Simulation summary

* substitutional C on an O site near the amorphous Al2O3/amorphous InGaZnO4 interface, d_int = 3.5 Å (in a-InGaZnO4, from interface #2): r²SCAN (remark: one site in one model; shallow levels aren't counted; includes a wider rearrangement of the stack) stable charge across the gap of amorphous InGaZnO4 6 e
* Li_i near the a-SiO2/a-InGaZnO4 interface, 0.7 Å into the amorphous SiO2 from interface 2, bonded to 3 O at charge +1: HSE (remark: one site in one model; shallow levels aren't counted) stable charge across the gap of amorphous InGaZnO4 1 e